Si: silicon with 1 O and 3 H added, in charge state −1, structure 8a909e was studied in PBEsol, where its energy change from the start equals -0.66 eV. Ru: the Ru(0001) surface with 3 C and 1 O added, structure 0656a5 was studied in DFT (r2SCAN), where its energy change from the start equals -0.56 eV. Within DFT (r2SCAN), GaN: GaN with 1 Si added and 2 Ga removed, in charge state −2, structure 107934 is found to have an energy change from the start of -0.65 eV. In2O3: In2O3 with 1 Ga, 1 O and 1 H added, and 1 In removed, in charge state +1, structure 4b1d72 was studied in PBEsol, where its energy change from the start equals -0.54 eV. Within PBEsol, Al2O3: α-Al2O3 with 1 C and 2 H added, structure 918e52 is found to have an energy change from the start of -5.74 eV. SiC: 4H-SiC with 3 C, 1 P and 1 H added, and 1 Si removed, in charge state +1, structure 65bd09 was studied in DFT (r2SCAN), where its energy change from the start equals 0.06 eV. HfO2: the (−111) surface of monoclinic HfO2 with 4 H added and 1 O removed, structure ac1a73 was studied in PBEsol, where its energy change from the start equals -0.65 eV. MgO with 4 H added and 1 Mg removed (q = +2, structure 983258) was studied in PBEsol, where its energy change from the start equals 1.02 eV. AlN: AlN with 1 C, 1 Si and 2 H added, and 1 Al and 1 N removed, structure 51c46e was studied in PBEsol, where its energy change from the start equals -0.08 eV. Within PBEsol, SiO2: α-quartz with 1 C and 3 N added, and 2 O removed, structure 8e41a5 is found to have an energy change from the start of -5.23 eV. Within PBEsol, WS2: monolayer WS2 with 3 W removed, structure 52d717 is found to have an energy change from the start of 1.83 eV. Cu: the Cu(111) surface with 1 Cu, 2 O and 1 S added, structure 17988b was studied in DFT (r2SCAN), where its energy change from the start equals -1.49 eV. Within PBEsol, BN: monolayer hexagonal BN with 2 C and 2 O added, structure 8c1e93 is found to have an energy change from the start of 3.76 eV. configuration 650104 of TiN(001) with 1 more Cl, 2 more O and 1 fewer N than the pristine surface was studied in PBEsol, where its energy change from the start equals 2.22 eV. Within PBEsol, C: diamond with 3 C removed, in charge state −1, structure 9f344e is found to have an energy change from the start of 1.76 eV. InP: the InP(110) surface with 2 O and 2 H added, and 3 In removed, structure f1fc75 was studied in DFT (r2SCAN), where its energy change from the start equals -0.29 eV. InSe: monolayer InSe with 3 S added and 1 Se removed, structure a01e0b was studied in PBEsol, where its energy change from the start equals -1.97 eV. Within PBEsol, WSe2: monolayer WSe2 with 2 Nb added, and 1 Se and 2 W removed, structure 4c5a3a is found to have an energy change from the start of -3.51 eV. Within PBEsol, Ge: germanium with 1 B and 1 N added, and 3 Ge removed, in charge state −1, structure 6f4ee4 is found to have an energy change from the start of 0.24 eV.